Calculated properties

Compound & Case & Functional & Remark & Energy difference from the wurtzite film, E − E_film(wurtzite) [meV per formula unit] \\
\hline
Y-substituted GaN in the layered hexagonal phase, kept flat, with Y at 33.3% cation-site occupancy & clamped to the wurtzite phase's (0001) plane at -2% biaxial strain, one quasi-random Ga32Y16N48 cell & HSE06 on r²SCAN+rVV10 geometries & not checked against measurements & 391.5 \\